Calculations on HgTlAs3O6 [R3] with HSE03 yield a θD from elastic constants of 175.2 K.
With MACE-MPA-0 (machine-learned potential), we obtain for trigonal GaAl3AsBi3 [P3m1, trigonal] a volume per atom of 31.1 Å^3/atom.